Simulation summary

Compound & Space group & Theory & Electronic DOS at the Fermi energy [per eV per atom] \\
\hline
orthorhombic V$_4$As$_2$N & Pbam & r²SCAN & 0.63 \\
Y3Ga12Al & P4/mmm & r²SCAN & 0.33 \\
orthorhombic BaPdSi$_2$ & Pmmn & r²SCAN & 0.34 \\
orthorhombic Au$_3$SiBi & Imma & r²SCAN & 0.27 \\
CaC2-type LuC2 & I4/mmm & r²SCAN & 0.22 \\
trigonal BiAuSe & P3m1 & r2SCAN+rVV10 & 0.28 \\
orthorhombic Y$_3$Ag$_4$Sn$_4$ & Immm & r²SCAN & 0.21 \\
Nb7P4 & C2/m & r²SCAN & 0.53 \\